{"formula": "[Zr(O2)2(H2O)4] species in an aqueous medium", "case": "distorted dodecahedral, singlet, ligand bound by 4 O; ligand, in any protonation state: peroxide", "xc": "ωB97M-V/SMD//B3LYP-D4 with no outer waters", "lowest Wiberg bond order from Zr to the ligand's O": 0.65, "highest Wiberg bond order from Zr to the ligand's O": 0.66, "lowest Zr–OH2 Wiberg bond index": 0.27, "max Wiberg BO for Zr–aqua bonds": 0.29}